Calculated properties

Task: estimate the GGA-PBE result for wurtzite aluminium nitride in #186.
Answer: polycrystalline shear modulus in the Voigt-Reuss-Hill approximation 121.4 GPa, polycrystalline Young's modulus (Hill) 301.4 GPa, ΔE relative to the ZB phase -21.43 meV atom⁻¹, polycrystalline Poisson's ratio ν (Hill average) 0.241 and empirical-model Hv 18.33 GPa
Experiment gives it a shear modulus of 126 GPa (ceramic, hot-pressed), a Young's modulus of 308 GPa (ceramic, 298 K, dense), a Poisson's ratio of 0.25 (ceramic, hot-pressed) and a Vickers hardness of 1225 kgf/mm², or 12.01 GPa (hexagonal).

Q: What does rev-vdW-DF2 give for FeTaS4 in #187?
A: The cell volume per atom is 17.7 A^3/atom.